Computed values

r²SCAN+rVV10 gives rock-salt-structured MgO with Mg-site Be substitution (1 in 16 f.u.) ((111) epi layer, fully strained to TiN, sp. gr. C1m1) (remark: not checked against measurements) an effective coordination number (ECN) of beryllium of 3, a maximum beryllium offset with respect to its site in the ideal structure of 0.65 Å and a maximum oxygen offset with respect to its site in the ideal structure of 0.15 Å.